{"formula": "Ti₄CN(100) surface", "sg": "#119", "case": "thickness t = 6.2 Å", "xc": "PBEsol", "surface energy [J/m²]": 2.06}